DFT results

We ran the study of doping limits (r2SCAN, against HSE06's band edges) on rhombohedral Ti₃Cu₄O₈ (R3̄m, no. 166) and found that its n-type doping limit below the conduction band minimum is 1.19 eV.
When orthorhombic Nb₂BaO₄ (Pbcm, no. 57) is calculated with the study of doping limits (r2SCAN, against HSE06's band edges), the n-type doping limit below the conduction band minimum is 0.81 eV.
We ran the study of doping limits (r2SCAN, against HSE06's band edges) on Ge2Si (Cmcm) and found that its n-type doping limit below the conduction band minimum is -0.73 eV and its p-type pinning energy relative to the VBM is -1.64 eV.
When rhombohedral GeSi₉ (R3̄m, no. 166) is calculated with the study of doping limits (r2SCAN, against HSE06's band edges), the n-type doping limit below the conduction band minimum is -1.13 eV and the p-type pinning energy relative to the VBM is -1.61 eV.
We ran the study of doping limits (r2SCAN, against HSE06's band edges) on wurtzite gallium nitride and found that its n-type doping limit below the conduction band minimum is -1.20 eV and its p-type pinning energy relative to the VBM is 0.14 eV.
When triclinic Ga₄Cs₄TeSe₇ (P1, no. 1) is calculated with the study of doping limits (r2SCAN, against HSE06's band edges), the n-type doping limit below the conduction band minimum is 0.48 eV.
We ran the study of doping limits (r2SCAN+rVV10, against HSE06's band edges) on tetragonal Ga₂SiTe (I4̄2d, no. 122) and found that its n-type doping limit below the conduction band minimum is 0.48 eV, its p-type pinning energy relative to the VBM is 0.05 eV and its larger of the n-type and p-type doping limits is 0.48 eV.
When K3NaCu4Se4 (Pmm2) is calculated with the study of doping limits (r2SCAN, against HSE06's band edges), the n-type doping limit below the conduction band minimum is 1.47 eV.
We ran the study of doping limits (r2SCAN, against HSE06's band edges) on trigonal ZnMg₂O₃ (P3̄m1, no. 164) and found that its n-type doping limit below the conduction band minimum is 1.02 eV and its p-type pinning energy relative to the VBM is 0.54 eV.
When triclinic CuP₁₅ (P1̄, no. 2) is calculated with the study of doping limits (r2SCAN+rVV10, against HSE06's band edges), the n-type doping limit below the conduction band minimum is 0.53 eV.
When In5As4P (P21) is calculated with the study of doping limits (r2SCAN, against HSE06's band edges), the n-type doping limit below the conduction band minimum is -1.16 eV and the p-type pinning energy relative to the VBM is -0.64 eV.
When triclinic SbB₃Se₆ (P1̄, no. 2) is calculated with the study of doping limits (r2SCAN+rVV10, against HSE06's band edges), the n-type doping limit below the conduction band minimum is 0.78 eV.
When trigonal Ni₄Y₇Sb₃Te₆ (P31m, no. 157) is calculated with the study of doping limits (r2SCAN+rVV10, against HSE06's band edges), the n-type doping limit below the conduction band minimum is -0.58 eV.
When Sr2ZnGe (P21/m) is calculated with the study of doping limits (r2SCAN, against HSE06's band edges), the n-type doping limit below the conduction band minimum is -1.04 eV and the p-type pinning energy relative to the VBM is -0.21 eV.
When tetragonal ZnNaAs (P4/nmm, no. 129) is calculated with the study of doping limits (r2SCAN, against HSE06's band edges), the n-type doping limit below the conduction band minimum is 0.29 eV.
We ran the study of doping limits (r2SCAN, against HSE06's band edges) on Sm(CN2)Cl (P21/m) and found that its n-type doping limit below the conduction band minimum is 0.59 eV and its p-type pinning energy relative to the VBM is 1.98 eV.
We ran the study of doping limits (r2SCAN, against HSE06's band edges) on monoclinic Ta₂Ba₅O₁₀ (C2, no. 5) and found that its n-type doping limit below the conduction band minimum is 0.36 eV.
When InGaN2 (P-4m2) is calculated with the study of doping limits (r2SCAN, against HSE06's band edges), the n-type doping limit below the conduction band minimum is -2.30 eV.
We ran the study of doping limits (r2SCAN, against HSE06's band edges) on orthorhombic In₅As₃P₂ (Cmc2₁, no. 36) and found that its n-type doping limit below the conduction band minimum is -1.06 eV and its p-type pinning energy relative to the VBM is -0.61 eV.
When Ag2HgGeTeSe3 (Cm) is calculated with the study of doping limits (r2SCAN+rVV10, against HSE06's band edges), the n-type doping limit below the conduction band minimum is -0.11 eV and the p-type pinning energy relative to the VBM is 0.14 eV.
We ran the study of doping limits (r2SCAN+rVV10, against HSE06's band edges) on SnGe6Si (P-42m) and found that its n-type doping limit below the conduction band minimum is -0.61 eV.
We ran the study of doping limits (r2SCAN, against HSE06's band edges) on tetragonal K₃V(O₂)₄ (potassium tetraperoxovanadate) (I4̄2m, no. 121) and found that its n-type doping limit below the conduction band minimum is 1.35 eV.
When orthorhombic InLaSrSeS₃ (Pmc2₁, no. 26) is calculated with the study of doping limits (r2SCAN+rVV10, against HSE06's band edges), the n-type doping limit below the conduction band minimum is 0.70 eV, the p-type pinning energy relative to the VBM is 1.12 eV and the lower of the n-type and p-type doping limits is 0.70 eV.
We ran the study of doping limits (r2SCAN, against HSE06's band edges) on Rb2Zn3Sn2S8 (C222) and found that its n-type doping limit below the conduction band minimum is 0.92 eV, its p-type pinning energy relative to the VBM is 0.94 eV and its lower of the n-type and p-type doping limits is 0.92 eV.